tetragonal Nb5Ru (space group P4/mmm, #123)
functional: DFT-r2SCAN
lattice constant a: 3.241 Å
lattice constant c: 9.819 Å
density: 9.107 g/cm³
mean distance to the nearest neighbour: 2.804 Å
shortest distance between two atoms: 2.778 Å

monoclinic YC2 (space group C2/m, #12), N replacing C (N_C) (next to 1 C), substitution level 1/16
functional: DFT-r2SCAN
lattice constant a: 5.115 Å
lattice constant b: 5.077 Å
lattice constant c: 6.115 Å
mean distance from the doped site to its nearest neighbour: 1.369 Å
change in volume per atom: -1.549 %

trigonal ordered In0.5Al0.5As (space group P3m1, #156), Mg replacing Al (Mg_Al), substitution level 1/9
functional: DFT-r2SCAN
lattice constant a: 4.151 Å
lattice constant c: 6.884 Å
mean distance from the doped site to its 4 nearest neighbours: 2.596 Å
change in volume per atom: 0.544 %

tetragonal FeIn2Se4 (space group I-4, #82), Bi replacing Fe (Bi_Fe), substitution level 1/5
functional: DFT-r2SCAN
lattice constant a: 5.869 Å
lattice constant c: 11.61 Å
mean distance from the doped site to its 4 nearest neighbours: 2.828 Å
change in volume per atom: 2.916 %

tetragonal Ba4Sn3O10 (space group I4/mmm, #139)
functional: DFT-r2SCAN
lattice constant a: 4.143 Å
lattice constant c: 29.82 Å

trigonal TiCoGe (space group P31m, #157), Si replacing Ge (Si_Ge) (next to 6 Co and 3 Ti), substitution level 1/9
functional: DFT-PBEsol
lattice constant a: 6.080 Å
lattice constant c: 3.704 Å
mean distance from the doped site to its 9 nearest neighbours: 2.406 Å
change in volume per atom: -0.602 %

trigonal CaBi2O6 (space group P-31m, #162)
functional: DFT-r2SCAN
lattice constant a: 5.534 Å
lattice constant c: 4.999 Å

rhombohedral Cd2HfSnO6 (space group R3, #146), Al replacing Sn (Al_Sn), substitution level 1/4
functional: DFT-r2SCAN
lattice constant a: 5.494 Å
lattice constant c: 14.13 Å
mean distance from the doped site to its 6 nearest neighbours: 1.954 Å
change in volume per atom: -2.021 %

rhombohedral SrMg4AgZn2 (space group R-3m, #166)
functional: DFT-r2SCAN
lattice constant a: 4.663 Å
lattice constant c: 29.27 Å

Sr2AuIn7 (space group P4mm)
functional: DFT-r2SCAN
lattice constant a: 4.694 Å
lattice constant c: 12.51 Å

trigonal Hf5TiC3N3 (space group P3m1, #156), Si replacing C (Si_C) (site 1 of 3), substitution level 1/9
functional: DFT-r2SCAN
lattice constant a: 3.250 Å
lattice constant c: 15.82 Å
mean distance from the doped site to its 6 nearest neighbours: 2.465 Å
change in volume per atom: 2.978 %

rhombohedral LiGaO2 (space group R3m, #160)
functional: DFT-r2SCAN
lattice constant a: 3.101 Å
lattice constant c: 15.50 Å
density: 4.195 g/cm³
mean distance to the nearest neighbour: 1.832 Å
mean distance from Ga to its 4 nearest neighbours: 1.886 Å
experimental value: LiGaO2 (orthorhombic, class 2mm, Pna21): density = 4.19 g/cm³

SnSi5C4Ge2 (space group Pm)
functional: DFT-r2SCAN
lattice constant a: 6.091 Å
lattice constant b: 3.240 Å
lattice constant c: 8.543 Å

trigonal NbTi2Si2C5 (space group P3m1, #156), B replacing C (B_C) (next to 3 Si and 1 Ti), substitution level 1/15
functional: DFT-r2SCAN
lattice constant a: 3.274 Å
lattice constant c: 13.35 Å
mean distance from the doped site to its 4 nearest neighbours: 2.046 Å
change in volume per atom: 1.269 %

orthorhombic In5GaP5Sb (space group Pmm2, #25), Se replacing P (Se_P) (site 3 of 5), substitution level 1/20
functional: DFT-r2SCAN
lattice constant a: 4.204 Å
lattice constant b: 4.230 Å
lattice constant c: 17.87 Å
mean distance from the doped site to its 4 nearest neighbours: 2.733 Å
change in volume per atom: 1.187 %

ε-VPO5 (space group Cc, #9), Si replacing P (Si_P), substitution level 1/4
functional: DFT-r2SCAN
lattice constant a: 7.261 Å
lattice constant b: 7.009 Å
lattice constant c: 7.288 Å
mean distance from the doped site to its 4 nearest neighbours: 1.620 Å
change in volume per atom: 1.841 %

hexagonal BaFe2Al9 (space group P6/mmm, #191), Mn replacing Fe (Mn_Fe), 16.7% Mn-doped
functional: DFT-PBEsol
lattice constant a: 7.968 Å
lattice constant c: 3.885 Å
mean distance from the doped site to its 9 nearest neighbours: 2.476 Å
change in volume per atom: 0.443 %

monoclinic ZnCN2 (space group C2, #5)
functional: DFT-HSE06
lattice constant a: 8.950 Å
lattice constant c: 5.367 Å

tetragonal Sc4CoNi3 (space group P4/mmm, #123)
functional: DFT-PBEsol
lattice constant a: 3.108 Å
lattice constant c: 12.48 Å
density: 5.716 g/cm³
mean distance to the nearest neighbour: 2.689 Å
shortest distance between two atoms: 2.675 Å

orthorhombic Pd4BiAs3 (space group Imm2, #44)
functional: DFT-r2SCAN
lattice constant a: 3.882 Å
lattice constant b: 12.01 Å
lattice constant c: 6.337 Å
density: 9.657 g/cm³
mean distance to the nearest neighbour: 2.570 Å
shortest distance between two atoms: 2.455 Å

monoclinic ScVO4 (space group C2/c, #15), Bi replacing vanadium (Bi_V), substitution level 1/4
functional: DFT-HSE06
lattice constant a: 4.922 Å
lattice constant c: 10.69 Å
mean distance from the doped site to its 4 nearest neighbours: 1.982 Å
change in volume per atom: 4.028 %

tetragonal HgGeSb2 (space group I-42d, #122), Si replacing Ge (Si_Ge), substitution level 1/10
functional: DFT-r2SCAN
lattice constant a: 6.378 Å
lattice constant c: 12.35 Å
mean distance from the doped site to its 4 nearest neighbours: 2.611 Å
change in volume per atom: -0.374 %

tetragonal Ti3Te2 (space group I4/mmm, #139)
functional: r²SCAN+D3(BJ)
lattice constant a: 3.502 Å
lattice constant c: 17.58 Å
density: 6.144 g/cm³
mean distance to the nearest neighbour: 2.802 Å
mean spacing of the layers: 8.789 Å

Zr2InN MAX phase, Cd replacing In (Cd_In), substitution level 1/8
functional: DFT-r2SCAN
lattice constant a: 3.294 Å